Simulation summary

Within LAK on r2SCAN geometries, an O atom (bonded to 3 In and 1 Ga; to 2 In and 1 Ga without the defect; 2.78 Å from the defect) at interstitial H (charge -1; as H on metal; nearest metals Ga at 1.6 Å, In at 2.6 Å, Zn at 2.7 Å, In at 3.4 Å and Ga at 3.6 Å) in amorphous InGaZnO4 of low density (4.75 g/cm³) (remark: such values missed their lab check; a learned potential made the glass; usually not the lowest form at this charge) is found to have a C_Q(¹⁷O) of -2.02 MHz.